Crystal  Space group  System  Theory  Remark  Result
S8Ti5  C2/m, No. 12  -  GFN1-xTB (tight binding)  doubtful: it relaxed to a cell whose proportions differ from the given one's by over 8%  DOS near EF (about ±0.4 eV) 1.552 states/eV per atom
Ni8GeSi7  Pm  -  TPSS  -  DOS near EF (about ±0.4 eV) 0.277 states/eV per atom
Pt3Bi2Se2  I213  -2% uniaxial strain along [110]  GGA-PBE  -  DOS near EF (about ±0.4 eV) 0.278 states/eV per atom; E_strain 0.951 meV/atom; uniaxial tensile stress (negative in compression) -0.636 GPa
NbO8Ta2Ti  C2/m, No. 12  on the lattice of TiV2NbO8  GGA-PBEsol  -  DOS near EF (about ±0.4 eV) 0.534 states/eV per atom
W2MoReS8  Imm2  -3.6% uniaxial strain along [100]  DFT-LDA  -  DOS near EF (about ±0.4 eV) 0.204 states/eV per atom
Nb2O8TiW  Pm, No. 6  -0.8% biaxial strain in the (001) plane  r²SCAN  -  DOS near EF (about ±0.4 eV) 0.437 states/eV per atom; average in-plane normal stress (+ tensile, − compressive) -2.152 GPa
ReSeS  P-3m1  -  revTPSS  -  DOS near EF (about ±0.4 eV) 0.858 states/eV per atom
C3NbTaV  P-3m1, No. 164  P-3m1 order with 0% unlike pairs  vdW-DF-cx  -  DOS near EF (about ±0.4 eV) 0.441 states/eV per atom
BiCsO8Re2  P-3m1, No. 164  -1.5% biaxial strain in the (0001) plane  r²SCAN  -  DOS near EF (about ±0.4 eV) 0.453 states/eV per atom; E_strain 1.207 meV/atom; average in-plane normal stress (+ tensile, − compressive) -0.734 GPa
Mn2Rh2SbIn3  Pm  -  GGA-PBE  -  DOS near EF (about ±0.4 eV) 0.688 states/eV per atom; largest on-site spin moment 3.307 Bohr magnetons
defect pyrochlore CsO6W2  -  +1% biaxial strain in the (001) plane  GGA-PBE  doubtful: the average over energy may be far from the value at the Fermi level itself, and can even change the other way  DOS near EF (about ±0.4 eV) 0.506 states/eV per atom
Al3As8B5  Cm, No. 8  -1% biaxial strain in the (010) plane  r²SCAN+D4  -  DOS near EF (about ±0.4 eV) 0.053 states/eV per atom